DFT results

We ran transition-state theory on ωB97M-V//r2SCAN+rVV10 on the reaction O-H* + AlMe3 → O-AlMe2* + CH4 (first ligand exchange) on dried amorphous SiO2, with strained, exposed Si and 1.4 free OH per nm² (surface supercell of 1.45 nm²) (remark: r2SCAN+rVV10 missed its lab check on barriers; one patch of a glass that a learned potential made) and found that its log10(rate/s⁻¹) per free site from the gas at 1 Torr, 300 °C is 4.6, its log10(rate/s⁻¹) per free site from the gas at 1 Torr, 400 °C is 3.9, its log10 k (s⁻¹) for barrier crossing from the adsorbed state, 100 °C is 6.2, its log10 k (s⁻¹) for barrier crossing from the adsorbed state, 200 °C is 7.4, its log10 k (s⁻¹) for barrier crossing from the adsorbed state, 300 °C is 8.2 and its log10 k (s⁻¹) for barrier crossing from the adsorbed state, 400 °C is 8.8.

We ran transition-state theory on ωB97M-V//r2SCAN+rVV10 on the etch step SF4(g) → F (on 1 Zn) + SF3 (on 1 S and 1 Zn) (SF4 breaking its S-F bond) on zinc blende ZnS(110), unpassivated (cell area 1.22 nm²) (remark: not checked against measurements) and found that its log10(rate/s⁻¹) per free site, from the gas at 1 Torr and 25 °C is -16.2, its log10(rate/s⁻¹) per free site, from the gas at 1 Torr and 250 °C is -8.8, its log10(rate/s⁻¹) per free site, from the gas at 1 Torr and 600 °C is -4.6, its log10 k (k in s⁻¹) at 25 °C, starting from the adsorbed state is -14.2, its log10 k (k in s⁻¹) at 250 °C, starting from the adsorbed state is -2.8 and its log10 k (k in s⁻¹) at 600 °C, starting from the adsorbed state is 3.3.

When the etch step (*C)3SiF + F(g) → (*C)2SiF2 + *C• (F• breaking the Si-C back bond, from the Si side) on fully F-passivated 4H-SiC(0001) surface, with one F bonded to every outermost Si atom (cell area 0.98 nm²) is calculated with transition-state theory on r2SCAN+rVV10 (remark: this method missed its lab check on barriers; on the hexagonally stacked one of this polytype's two terraces; semilocal DFT tends to lower or remove radicals' barriers), the log10(rate/s⁻¹) per free site, from the gas at 1 Torr and 25 °C is -1.6, the log10(rate/s⁻¹) per free site, from the gas at 1 Torr and 250 °C is 0.7 and the log10(rate/s⁻¹) per free site, from the gas at 1 Torr and 600 °C is 2.0.

We ran transition-state theory on RPBE//r2SCAN+rVV10 on the reaction O-Zr(C5H5)(NMe2)2* + H2O → O-Zr(C5H5)(NMe2)(OH)* + HNMe2 (co-reactant's ligand exchange; following O-H* + ZrCp(NMe2)3 → O-Zr(C5H5)(NMe2)2* + HNMe2; the grafted Zr is bonded to two O and one OH of the surface) on hydroxylated monoclinic HfO₂(001), with 7.6 bridging OH per nm² (simulation cell of area 1.06 nm²) (remark: r2SCAN+rVV10 missed its lab check on barriers; a higher saddle may lie on the way; the barrier may be largely the molecule's release from another site) and found that its log10(r/s⁻¹) per free site from the gas at 1 Torr and 100 °C is -7.7, its log10(r/s⁻¹) per free site from the gas at 1 Torr and 200 °C is -5.7, its log10(r/s⁻¹) per free site from the gas at 1 Torr and 300 °C is -4.3 and its log10(r/s⁻¹) per free site from the gas at 1 Torr and 400 °C is -3.3.